According to r²SCAN+rVV10, one In atom on free-standing pristine monolayer 1H-MoS2, at 2% biaxial tension (where it lands) (remark: the spin state depends on the k-mesh) has a Hirshfeld magnetic moment of In of 0.00 μB and a total spin magnetic moment of 1 μB.